First-principles data

PBEsol on HSE06 geometries gives the F-vacancy pair (F_C–Va_Si) in 4H-CSi (4H polytype, charge 0, spin 1/2, on the hexagonal site of C and the quasi-cubic site of Si, about C1 symmetry, nucleus: C with 3 Si at 1.78 to 1.80 Å, 3.34 Å from the atom with the most spin) an A_iso(¹³C) of 44.7 MHz, a b(¹³C) (where A∥ = a + 2b) of 20.8 MHz and a N↑ − N↓ in the atom's Voronoi cell of 0.237 electrons.